DFT results

the decomposition of NH3* to NH2* + H* on the (110) surface of molybdenum precovered with ethylbenzene at 1.1 molecules per square nanometer (1.75 nm² cell, PhEt: ethylbenzene) was studied in harmonic transition-state theory on optB88-vdW//rev-vdW-DF2 (remark: the same calculation in rev-vdW-DF2 missed its lab check on clean surfaces' barriers), where its log₁₀ of the forward rate constant kf (s⁻¹) at 200 °C equals 5.2, its log₁₀ of the forward rate constant kf (s⁻¹) at 300 °C equals 6.4, its log₁₀ of the forward rate constant kf (s⁻¹) at 400 °C equals 7.3 and its log10(k_rev/s⁻¹) at 300 °C, per site at unit coverages equals -1.2. Within harmonic transition-state theory on r²SCAN+rVV10//rev-vdW-DF2, dissociation of adsorbed CH2CHCH2 into adsorbed CH2CHCH and an adsorbed H atom on Si-terminated IrSi(011) (axes b < a < c) (remark: the same calculation in rev-vdW-DF2 missed its lab check on barriers) is found to have a log₁₀ of the forward rate constant kf (s⁻¹) at 200 °C of 1.7, a log₁₀ of the forward rate constant kf (s⁻¹) at 300 °C of 3.7, a log₁₀ of the forward rate constant kf (s⁻¹) at 400 °C of 5.0 and a log10(k_rev/s⁻¹) at 300 °C, per site at unit coverages of 3.3. Within harmonic transition-state theory on rev-vdW-DF2, the CH2C(O)CHC(CH)O* + O* → CH2C(O)CHC(C)O* + OH* step on the (10-11) surface of Ru (remark: this method missed its lab check on barriers) is found to have a lg(kf/s⁻¹) at 200 °C, site-normalised, unit coverages of -2.2, a lg(kf/s⁻¹) at 300 °C, site-normalised, unit coverages of 0.5, a lg(kf/s⁻¹) at 400 °C, site-normalised, unit coverages of 2.4 and a log10(k_rev/s⁻¹) at 300 °C, per site at unit coverages of 1.7. PF2O* → PFO* + F* on Ir(111) was studied in harmonic transition-state theory on optB88-vdW//rev-vdW-DF2 (remark: the same calculation in rev-vdW-DF2 missed its lab check on barriers), where its log₁₀ of the forward rate constant kf (s⁻¹) at 200 °C equals -1.9, its log₁₀ of the forward rate constant kf (s⁻¹) at 300 °C equals 0.7, its log₁₀ of the forward rate constant kf (s⁻¹) at 400 °C equals 2.5 and its log10(k_rev/s⁻¹) at 300 °C, per site at unit coverages equals 6.7. the Rh(CH2CHCH2)2* + H* → Rh(CH2CHCH2)* + CH3CHCH2* step on the (211) surface of Rh was studied in harmonic transition-state theory on r²SCAN+rVV10//rev-vdW-DF2 (remark: the same calculation in rev-vdW-DF2 missed its lab check on barriers; the saddle is only one stage's, and another may be higher; DFT didn't follow the whole path; an earlier saddle may be higher; the slab's lower magnetic state isn't used), where its lg(kf/s⁻¹) at 200 °C, site-normalised, unit coverages equals 4.4, its lg(kf/s⁻¹) at 300 °C, site-normalised, unit coverages equals 6.0, its lg(kf/s⁻¹) at 400 °C, site-normalised, unit coverages equals 7.1 and its log10(k_rev/s⁻¹) at 300 °C, per site at unit coverages equals 5.9. Al(CH3CH(CH2)CH3)3* + TiF4* → Al(CH3CH(CH2)CH3)3F* + TiF3* on the Al-terminated γ-TiAl(110) surface was studied in harmonic transition-state theory on RPBE//rev-vdW-DF2 (remark: a lower path, on which other bonds change too, may exist; a much lower path may exist; further bonds break past the saddle), where its lg(kf/s⁻¹) at 200 °C, site-normalised, unit coverages equals -8.1, its lg(kf/s⁻¹) at 300 °C, site-normalised, unit coverages equals -4.2 and its lg(kf/s⁻¹) at 400 °C, site-normalised, unit coverages equals -1.4. the reaction Cu(hfac)2* → Cu(hfac)* + hfac* on Al-terminated θ-CuAl2(001) (hfac: hexafluoroacetylacetonate) was studied in harmonic transition-state theory on RPBE//rev-vdW-DF2 (remark: it probably has a faster way to split), where its log₁₀ of the forward rate constant kf (s⁻¹) at 200 °C equals 9.2, its log₁₀ of the forward rate constant kf (s⁻¹) at 300 °C equals 9.7, its log₁₀ of the forward rate constant kf (s⁻¹) at 400 °C equals 10.1 and its log10 of the reaction probability per gas-surface collision at 300 °C equals 0.0. Within harmonic transition-state theory on RPBE//rev-vdW-DF2, MoO2Br2(ads) → MoO2Br(ads) + Br(ads) on Si-terminated tetragonal MoSi2(112) is found to have a log₁₀ of the forward rate constant kf (s⁻¹) at 200 °C of 11.5, a log₁₀ of the forward rate constant kf (s⁻¹) at 300 °C of 11.7, a log₁₀ of the forward rate constant kf (s⁻¹) at 400 °C of 11.8 and a log10 of the reaction probability per gas-surface collision at 300 °C of 0.0. CH3C* dissociation to CH3* + C* on C49-TiSi2(021) (Si termination, a < c < b setting) was studied in harmonic transition-state theory on RPBE//rev-vdW-DF2, where its log₁₀ of the forward rate constant kf (s⁻¹) at 200 °C equals -2.1, its log₁₀ of the forward rate constant kf (s⁻¹) at 300 °C equals 0.5, its log₁₀ of the forward rate constant kf (s⁻¹) at 400 °C equals 2.4 and its log10(k_rev/s⁻¹) at 300 °C, per site at unit coverages equals -1.4.